DFT results

AlBrI2 [No. 8], neutral iodine vacancy (2-fold site), 36-atom cell by LDA -> total spin magnetic moment of the cell 1 μ_B, maximum local spin moment 0.262 μ_B
Cs2PbF6 [No. 164] by GGA-PBEsol (remark: without LO-TO splitting) -> highest Γ-point phonon frequency 483 1/cm